Computed values

| formula | space group | system | theory | remark | atomic spin population (Voronoi partitioning) [electrons] |
|---|---|---|---|---|---|
| HfO2 | Pca21 | Ti on Hf's site next to interstitial H, charge -3, spin 1, about C1 symmetry, nucleus: Hf with 7 O at 2.04 to 2.28 Å, 3.51 Å from the atom with the most spin | r2SCAN on HSE06 geometries | the electron may be partly the host's own | 0.003 |
| 4H-SiC | - | Cd(Si) defect, 4H polytype, charge +1, spin 3/2, on the hexagonal site of Si, about C3v symmetry, nucleus: Si with 4 C at 1.86 to 1.88 Å, 1.86 Å from the atom with the most spin, mean of 3 alike, the lower in isotropic coupling's size of 2 such | PBEsol on HSE06 geometries | - | 0.011 |